Simulation summary

trigonal Zn2CdMg3Se6 (space group P3m1) was studied in r²SCAN, where its calculated Eg^dir equals 1.849 eV.
tetragonal ordered PbTi0.5Zr0.5O3 (space group P4/mmm) was studied in GGA-PBEsol, where its calculated Eg^dir equals 2.136 eV.